crystal & symmetry & theory & result \\
\hline
Cs4UO2(CO3)3 & C2/c & r²SCAN & field gradient Vzz (U) 92.3 ×10²¹ V/m²; field gradient's asymmetry (U) 0.00 \\
monoclinic Pt₄Co₃Nb₂ & C2/m, no. 12 & r²SCAN & sizes of spin moments (with spin-orbit coupling, Co) 1.89 μB; net spin moment (with spin-orbit coupling) 5.46 μB per formula unit \\
tetragonal In₄HfSc₅ & P4/mmm, no. 123 & r²SCAN & electrons per atom (filled shells, Sc 3d) 1.8; band centre from the Fermi level (filled shells, Sc 3d) -1.36 eV; electrons per atom (filled shells, Hf 5d) 3.2; band centre from the Fermi level (filled shells, Hf 5d) -1.21 eV; electrons per atom (filled shells, In 5s) 1.1; band centre from the Fermi level (filled shells, In 5s) -5.89 eV \\
Gd3NbO7 & Pnma & r²SCAN shifted to the HSE06 gap & onset of direct absorption at 1 per μm 4.73 eV; calculated onset above band gap 0.34 eV; onset of direct absorption at 10 per μm 5.24 eV; direct absorption at 589 nm 0.00 per μm; efficiency of an ideal solar cell 0.5 μm thick by direct absorption 0.0 % \\
rhombohedral IrCdSr₃O₆ & R3̄c, no. 167 & r²SCAN shifted to the HSE06 gap & onset of direct absorption at 10 per μm 1.48 eV; efficiency of an ideal solar cell 0.5 μm thick by direct absorption 19.6 % \\
tetragonal PtBa₅Se₄ & I4/mmm, no. 139 & r²SCAN+rVV10 & nearest neighbours (Ba–Pt) 3.20 Å; nearest neighbours (Ba–Se) 3.26 Å \\
SrCrPa2O8 & Cmmm & r²SCAN & sizes of spin moments (with spin-orbit coupling, Cr) 1.70 μB \\
orthorhombic Zn₅Ag₂La & Immm, no. 71 & r²SCAN & interband ε2 (0.5 eV) 74; interband ε2 (0.75 eV) 53; interband ε2 (1 eV) 42; interband ε2 (1.25 eV) 33; interband ε2 (1.5 eV) 29; interband ε2 (2 eV) 16 \\